molybdenum dichloride dioxide (Cc, monoclinic), neutral Mo self-interstitial (Mo_i), 30-atom simulation cell by r2SCAN+rVV10 → net spin magnetization integrated over the cell 2 μ_B